DFT results

formula; system; theory; remark; ω_harm (intensity-weighted mean) [cm-1]
otherwise H-covered Si(001)-2×1; band of the antisymmetric C-H stretch of CH3 bonded to Ge (2 modes per cell) at the reacting site after the step SiH3CH3(g) → SiH3* + CH3* (at neighbouring atoms of two dimers in one row (bare Ge and bare Ge)), 2.4 nm² cell; PBEsol; the product may have lower forms; 3061